Crystal  Symmetry  System  Method  Remark  Substitution energy [eV]
tetragonal ScCoBN  #129  substitutional bismuth impurity at the scandium site (BiSc), substituted fraction x = 1/8  optB86b-vdW  doubtful: it includes the strain energy of another functional's geometry  6.47
monoclinic Mg$_{4}$Cd$_{4}$Se$_{5}$Te$_{3}$  #6  substitutional indium impurity at the magnesium site (InMg) (site 2 of 4), substituted fraction x = 1/8  r2SCAN meta-GGA  -  2.35
tetragonal VMoRu  #129  substitutional iron impurity at the vanadium site (Fe$_{\mathrm{V}}$), substituted fraction x = 1/8  SevenNet-l3i5 (machine-learned potential)  doubtful: it relaxed to a cell whose proportions differ from the given one's by over 8%  0.35
tetragonal ZrNbGa  #139  substitutional zinc impurity at the gallium site (ZnGa), substituted fraction x = 1/10  MACE-MPA-0 (machine-learned potential)  -  1.11
trigonal In$_{4}$PAsSb$_{2}$  #156  substitutional selenium impurity at the arsenic site (SeAs), substituted fraction x = 1/4  MACE-MPA-0+D3(BJ) (machine-learned potential)  -  -0.39
Pt4In  C2/c  Cd substituting for In, 1 in 6  BEEF-vdW  -  0.60
monoclinic In$_{2}$Ga$_{2}$Al$_{3}$As$_{7}$  #8  substitutional phosphorus impurity at the arsenic site (PAs) (site 3 of 4), substituted fraction x = 1/14  PET-OMat-S (machine-learned potential)  -  -0.18
2H-TaSe$_{2}$  -  substitutional scandium impurity at the tantalum site (ScTa), substituted fraction x = 1/8  r2SCAN+D3(BJ)  -  -1.25
YAuAl  Pnma  Ga substituting for Au, 1 in 8  r2SCAN meta-GGA  -  0.65
orthorhombic Pd$_{3}$B  #62  substitutional nickel impurity at the palladium site (NiPd) (14-fold site), substituted fraction x = 1/24  HSE06 hybrid DFT  -  0.75
monoclinic InGa$_{5}$N$_{5}$As  #8  substitutional tin impurity at the gallium site (SnGa) (site 2 of 5), substituted fraction x = 1/15  HSE06 hybrid DFT  doubtful: it includes the strain energy of another functional's geometry  2.05
Bi2Fe4O9  Pbam  S substituting for O (site 3 of 4), 1 in 18  HSE06 hybrid DFT  not the ground state  2.51
cubic Rb$_{2}$LiInF$_{6}$  #225  substitutional calcium impurity at the rubidium site (CaRb), substituted fraction x = 1/8  PET-OMat-S (machine-learned potential)  -  -1.26
orthorhombic Rb$_{2}$Pt$_{3}$Se$_{4}$  #69  substitutional barium impurity at the rubidium site (BaRb), substituted fraction x = 1/8  WC  doubtful: it includes the strain energy of another functional's geometry  -0.41
rhombohedral IrCoNi$_{2}$Al$_{4}$  #166  substitutional palladium impurity at the iridium site (PdIr), substituted fraction x = 1/4  PET-OMat-S (machine-learned potential)  -  0.21
hexagonal La$_{3}$CuSiS$_{7}$  #173  substitutional bismuth impurity at the silicon site (BiSi), substituted fraction x = 1/4  DFT (PBEsol)  -  3.24